LAK on r²SCAN geometries run on amorphous ternary oxide containing indium and gallium in a mole ratio of 2 to 1, In atom (bonded to 6 O; 3.08 Å from the defect) at interstitial H (charge -1; as a hydroxyl; nearest metals In at 2.4 Å, In at 2.5 Å, In at 2.6 Å, Ga at 2.8 Å and In at 3.1 Å) (remark: such values missed their lab check, which had only other elements; a learned potential made the glass; the structure isn't a minimum in HSE06; it may ionize in a larger cell; metals trap two of the electrons, and in HSE06 such forms are almost never as stable as charge +1) finished: ¹¹⁵In NQCC (C_Q) = 233 MHz